non-crystalline In–Ga–Zn oxide with [In]:[Ga]:[Zn] = 10:1:1, O atom (bonded to 3 In and 1 Zn; 2.70 Å from the defect) at interstitial H (charge -1; as a hydroxyl; nearest metals In at 2.6 Å, Zn at 2.6 Å, In at 2.7 Å, In at 2.8 Å and Zn at 2.9 Å) | r2SCAN (remark: not checked against measurements; a learned potential made the glass; it may ionize in a larger cell; metals trap two of the electrons, and in HSE06 such forms are almost never as stable as charge +1; without the cell's charged background, about 0.2 eV higher per unit of positive charge; with the core hole its sign may differ) | initial-state O 1s binding-energy shift (relative to its element's mean in the defect-free film): 0.01 eV | initial-state O 1s binding-energy shift (relative to the same atom without the defect): 0.01 eV